optB86b-vdW predicts that CaOsPtSi₂ (space group I-4m2) has a ΔH_f of -0.8 eV atom⁻¹. DFT-r2SCAN predicts that LiZrRhPb (space group F-43m) has a ΔH_f of -0.6 eV atom⁻¹. DFT-HSE06 predicts that Ti₂NiGa (space group P4/mmm) has a ΔH_f of -0.4 eV atom⁻¹. DFT-r2SCAN predicts that kesterite CdAg₂SnS₄ has a ΔH_f of -0.5 eV atom⁻¹. In experiments on CdAg2SnS4 (phase not stated), the formation enthalpy is -383.3 kJ/mol (298 K). DFT-PBEsol predicts that Nb₃C₂ (space group R3m) has a ΔH_f of -0.5 eV atom⁻¹. rVV10 gives ordered GeS₁.₅Se₀.₅ (space group Pm) a ΔH_f of -0.2 eV atom⁻¹. PET-MAD-S 1.6 (machine-learned potential) predicts that MgSc2Zr (space group P4mm) has a ΔH_f of 0.0 eV atom⁻¹. DFT-PBEsol gives MnFeAuAl₃ (space group I4/mmm) a ΔH_f of -0.3 eV atom⁻¹.